Computed values

Compound & Case & Method & Remark & Result \\
\hline
gaseous SnMeI3⁻ & doublet, anion of: triiodo(methyl)tin & ωB97X-D3(BJ) & - & E$_{ZPE}$ 1.022 eV; lowest harmonic frequency 15 cm^-1; max. harmonic vib. freq. 3171 cm^-1 \\
gaseous Ni(CO)4⁻ & doublet, anion of: tetracarbonylnickel & ωB97X-D3(BJ) & the ion is at best metastable & E$_{ZPE}$ 0.797 eV \\
gaseous AlMe2(OtBu)⁻ & doublet, anion of: (tert-butoxo)dimethylaluminium & ωB97X-D3(BJ) & the ion is at best metastable & E$_{ZPE}$ 5.335 eV \\
gaseous HfO(OH)⁺ & singlet, cation of: hydroxooxohafnium & ωB97X-D3(BJ) & - & E$_{ZPE}$ 0.437 eV \\
gaseous CdBr2⁻ & doublet, anion of: cadmium dibromide & ωB97X-D3(BJ) & - & E$_{ZPE}$ 0.026 eV \\
gaseous AlH2Et & name: ethyldihydridoaluminium & ωB97X-D3(BJ) & - & E$_{ZPE}$ 2.113 eV \\
gaseous InO⁺ & triplet, in loosely held pieces, cation of: indium monoxide & ωB97X-D3(BJ) & - & E$_{ZPE}$ 0.008 eV; harmonic vibrational frequency 130 cm^-1 \\
gaseous InMe2(NH2)⁻ & doublet, anion of: amidodimethylindium & ωB97X-D3(BJ) & - & E$_{ZPE}$ 2.541 eV \\